Simulation summary

According to r2SCAN, Sr2MnO3 [Immm] (+0.5% uniaxial strain along [010]) has a magnetic moment of 0.59 μB/atom.
According to PBEsol+SOC, V2MnS4 [No. 2] (remark: not the ground state) has a magnetic moment of 0.00 μB/atom.
According to rSCAN, PbMnSeTe [No. 31] (remark: not the ground state) has a magnetic moment of 1.25 μB/atom.
According to TASK, SmKSe2 [No. 166] has a magnetic moment of 1.25 μB/atom.